MnV2O5 (Cc) by r²SCAN+U -> theoretical energy gap 0.72 eV